Calculated properties

With PET-OMat-S (machine-learned potential), we obtain for Fe2Co2Pd3Ni [#10] ((001) biaxial strain, ε = -1.6%) an average volume per atom of 12.5 Å3/atom.

Calculations on Ta3VO10 [#38] (sheared by +3% between the [001] and [100] axes) with PBEsol (remark: doubtful) yield an electron effective mass m* of 1.46 m_0.

Calculations on CoPtSi2 [Pmc21] (+2.25% biaxial strain in the (001) plane) with PBEsol yield a maximum first-shell bond length around silicon of 2.749 Å and a strain perpendicular to the (001) plane of -1.588 %.

Calculations on FePt [#166] with PBEsol yield a magnetic moment of 1.57 μB/atom. In experiments on FePt (L1_0, P4/mmm), the saturation moment per atom is 1.7 μB (approximate value, magnetometry).

Calculations on Mn2NiAuSb2 [R3m] with LAK yield a magnetic moment of 1.50 μB/atom.

With PBE, we obtain for RuFe2Ni [P4/mmm] (at 15 GPa) an average volume per atom of 11.3 Å3/atom.

With MACE-MPA-0 (machine-learned potential), we obtain for HgCuSTe [#115] (remark: without LO-TO splitting) a highest phonon wavenumber at q = 0 (without LO–TO splitting) of 250 cm⁻¹.

With PBE, we obtain for TiGeO4 [#216] a ΔEf of -2.31 eV atom⁻¹.